Simulation summary

Formula	Symmetry	Case	Functional	Remark	Mean electron mass [m_e]
HgCs2Cl4	P21	-	DFT (r2SCAN)	-	0.70
H2Zn4AsPO10	P1	-	DFT-PBE	-	0.39
Pb5S4Se	Immm	-	DFT (LDA)	doubtful: the gap is so narrow that the bands may be inverted	0.11
BiSb3Se2Te4	Cm	nanosheet, 1-layer-thick film	PBE+D3(BJ)	-	0.10
3R-GaSe	-	nanosheet, 3L	r²SCAN+D4	-	0.15
NbTaLiNaO6	R3	-	MS2	-	1.27
In3AlO6	R3	-	DFT-PBEsol	-	0.20
Ga3BAs4	P-43m	-	DFT (LDA)	-	0.24
hexagonal MoTe2	-	nanosheet, 3L	rev-vdW-DF2	-	0.53
Zr3SnO4F6	Fm-3m	-	DFT-PBEsol	-	0.96
Ga2Li2Te3Se	Fmm2	-	DFT-PBEsol	-	0.19
WMoS2Te2	Cm	sheet, 1 layer	DFT (LDA)	doubtful	0.63
Ti4PbBa3O12	I4mm	-	DFT-PBE	doubtful	0.81
TiZrPb2O6	Amm2	-	DFT (r2SCAN)	doubtful	1.06
sulvanite VCu3S4	P-43m	-	LAK	-	2.04
Bi2Sb2S3Se3	Cm	-	PBE+D3(BJ)	-	0.21
Al5GaN6	P31m	-	DFT-PBEsol	-	0.29
Li3Na5O4	P-43m	-	DFT-PBEsol	-	0.40
Al4GaBAs6	Cm	-	DFT-PBE	doubtful: the gap is so narrow that the bands may be inverted	0.09
Mo2SSe3	P21/m	-	optB86b-vdW	doubtful	0.55
GaB3As4	P-43m	-	mBJ	-	0.28
Mg2RbCsCl6	P-6m2	-	DFT (r2SCAN)	-	0.40
In2AlB3N6	Cm	-	DFT-PBEsol	-	0.31
Ti2ZrGeO8	Pm	-	DFT (r2SCAN)	-	1.73
Ga3ScO6	R3	-	DFT (LDA)	-	0.33
ZrHfCd2O6	R3	-	DFT-PBEsol	-	0.38
Sn2SiGeO8	Imm2	-	DFT (LDA)	-	0.24
CdZn3Be2Te6	P1	-	DFT-PBEsol	-	0.13
Nb2ScLaO8	I-4	-	DFT-PBE	doubtful	2.00
ZnTl2ICl3	P21	-	DFT-PBE	doubtful	0.89
Al2GaInZn2O8	C2/m	-	DFT-PBEsol	-	0.27
MgCd2Hg3S6	Cm	-	DFT-PBEsol	-	0.05